Calculated properties

a free-standing (010) film of 6 cation layers cut from polar orthorhombic (Pca21) HfO2, polar axis c, with 1 × (O replaced by NH) on each face per 26 Å² cell / LDA on r2SCAN+rVV10 geometries (remark: not checked against measurements; sensitive to the arrangement of H) / unsigned vacuum potential jump ΔV_vac between opposite faces 0.00 eV
a free-standing (010) film of 6 cation layers cut from monoclinic (P21/c) ZrO2, with 1 HF taken up on each face per 27 Å² cell / LDA on r2SCAN+rVV10 geometries (remark: not checked against measurements; sensitive to the arrangement of H) / unsigned vacuum potential jump ΔV_vac between opposite faces 0.00 eV
a free-standing (11-20) film of 10 cation layers cut from wurtzite (P63mc) AlN, with 1 HF taken up on each face per 27 Å² cell / r2SCAN on r2SCAN+rVV10 geometries (remark: not checked against measurements; sensitive to the arrangement of H) / unsigned vacuum potential jump ΔV_vac between opposite faces 0.01 eV
m-Hf0.5Zr0.5O2 (010) slab in vacuum (P21/c, 6 cation layers), 1 HF adsorbed on each side of the slab per 27 Å² cell, alternating Hf and Zr cation planes / r2SCAN+rVV10 (remark: not checked against measurements; sensitive to the arrangement of H) / unsigned vacuum potential jump ΔV_vac between opposite faces 0.00 eV / change in ionization potential relative to the bare film (from the bulk VBM, averaged over both surfaces) -0.32 eV
unsupported (11-20) nanosheet of 10 cation layers taken from the wurtzite polymorph of ZnO (P6_3mc), 3 H2O(ads) per side per cell, cell area 29 Å² / r2SCAN on r2SCAN+rVV10 geometries (remark: not checked against measurements; some molecules are loosely bound and turn easily; sensitive to the arrangement of H) / unsigned vacuum potential jump ΔV_vac between opposite faces 0.01 eV
a free-standing (001) film of 6 cation layers cut from β (C2/m) Ga2O3, indexed on a 12.2 × 3.0 × 5.8 Å cell, 2×1 cell, with 1 NH3 taken up on each face per 37 Å² cell / PBEsol on r2SCAN+rVV10 geometries (remark: not checked against measurements; sensitive to the arrangement of H) / unsigned vacuum potential jump ΔV_vac between opposite faces 0.00 eV
6-cation-layer brookite TiO2(001) slab in vacuum, top and bottom surfaces each with 2 HCl added per 50 Å², Miller indices of the 9.2 × 5.4 × 5.1 Å cell / LDA on r2SCAN+rVV10 geometries (remark: not checked against measurements; sensitive to the arrangement of H) / unsigned vacuum potential jump ΔV_vac between opposite faces 0.00 eV